Calculated properties

Ag8Al3Ga (Cm) by PBEsol → average distance between Al and its 12 nearest neighbours 2.835 Å, average distance between Ga and its 12 nearest neighbours 2.842 Å